According to RPBE//r2SCAN+rVV10, the reaction B(C2H5)2* → BC2H5* + H* + C2H4(g) (β-hydride elimination; the group's β H atom goes to a surface Ge atom that is three or more bonds from its site) at the two atoms of one dimer (Ge-B(C2H5)2 and Ge-H) on clean Ge(001)-(2×1) apart from the reaction site (surface cell area 2.56 nm²) (remark: not checked against measurements; a spin crossing wasn't calculated; its electronic state is in doubt; the saddle covers only part of the step) has an E$_a$ of 1.95 eV and an E$_a$,rev (from adsorbed products) of 0.28 eV.
At the HSE06-D3(BJ)//r2SCAN+rVV10 with a ωB97M-V cluster correction level, the reaction (O)2ZrCl2* + H2O → (O)2ZrCl(OH)* + HCl (co-reactant's ligand exchange; following O-H* + ZrCl4 → O-ZrCl3* + HCl and then O-H* + O-ZrCl3* → (O)2ZrCl2* + HCl; the grafted Zr is bonded to two O and one OH of the surface) on OH-terminated amorphous SiO$_2$ (4.1 OH nm⁻²) (1.45 nm² surface cell) (remark: r2SCAN+rVV10 missed its lab check on barriers; one patch of a glass that a learned potential made) shows an activation energy E$_a$ measured from the adsorbed state of 1.05 eV, an energy of the activated complex with the isolated reactants taken as zero of 0.00 eV, an activation barrier for the reverse reaction, starting from the adsorbed products of 0.05 eV and an overall barrier for reaction and desorption, taken as the largest uphill energy difference from any earlier to any later state of 1.47 eV.
At the r2SCAN+rVV10 level, the reaction Si-N-H* + TaCl5 → Si-N-TaCl4* + HCl (next cycle's ligand exchange; following N-H* + SiCl4 → N-SiCl3* + HCl and then N-SiCl3* + NH3 → N-SiCl2(NH2)* + HCl and then N-SiCl2(NH2)* + NH3 → N-SiCl(NH2)2* + HCl and then N-SiCl(NH2)2* + NH3 → N-Si(NH2)3* + HCl; the grafted Si is bonded to one NH of the surface) on β-Si3N4(0001) with 6.0 NH2 and 6.0 NH per nm² (1.50 nm² cell) (remark: this method missed its lab check on barriers; a higher saddle may lie on the way) shows an activation energy E$_a$ measured from the adsorbed state of 1.05 eV, an energy of the activated complex with the isolated reactants taken as zero of -0.80 eV, a backward barrier from an intermediate of 0.41 eV and an overall barrier for reaction and desorption, taken as the largest uphill energy difference from any earlier to any later state of 1.19 eV.
At the r2SCAN+rVV10 level, the reaction Si(SiH3)4(g) → Si(SiH3)3* + SiH3* (dissociative adsorption; the two halves go to facing atoms of two dimer rows) at whichever two nearby dimer atoms give the lowest path (bare Si and bare Si) on clean silicon (001) surface with a 2×1 reconstruction (surface cell area 2.36 nm²) (remark: this method missed its lab check on barriers; a barrierless path may exist; a lower path may exist; a spin crossing wasn't calculated; other bonds change too; the saddle covers only part of the step; the saddle may be that of another motion) shows an E$_a$ from the adsorbed state of 0.09 eV, a ΔE‡ measured from the infinitely separated reactants of -0.81 eV, a reverse barrier of 3.63 eV and an overall kinetic barrier (largest cumulative energy climb between any state and a later one) of 0.09 eV.